Formula; Space group; System; Theory; Remark; Result
Ag4CuNiSn2; Pm, #6; under biaxial strain of -3.6% in the (010) plane, other dimensions fixed; PET-OMat-S (machine-learned potential); -; "strain energy 27.91 meV atom⁻¹; average in-plane normal stress (+ tensile, − compressive) -7.991 GPa"
Cu3Ni3In2Sb2; Pmm2, #25; biaxially strained by -3.6% in the (001) plane; DFT (PBEsol); -; "strain energy 22.19 meV atom⁻¹; average in-plane normal stress (+ tensile, − compressive) -6.221 GPa"
Li2Ag; P6/mmm, #191; -; r2SCAN meta-GGA; -; atomic volume 16 Å³ per atom
ordered PbZr0.5Ti0.5O3; P4/mmm, #123; -; DFT (PBE); -; calculated minimum direct band gap 1.679 eV
ordered InP0.75As0.25; Cm, #8; biaxially strained by +1% in the (010) plane; DFT (PBEsol); doubtful: the gap is so narrow that the bands may be crossed or inverted; calculated band gap 0.1 eV
Bi3AlO6; R3, #146; biaxially strained by +1.5% in the (0001) plane; PET-OMAD-S+D3(BJ) (machine-learned potential); -; "strain energy 3.531 meV atom⁻¹; average in-plane normal stress (+ tensile, − compressive) 2.919 GPa"
ordered CuIn0.75Ga0.25O2; P2/m, #10; ε_[100] = +2%, uniaxial; DFT (PBEsol); -; atomic volume 13 Å³ per atom
FeCoNi2Si8; Cm; -; AM05; doubtful: it includes the strain energy of another functional's geometry; enthalpy of formation -0.5 eV/atom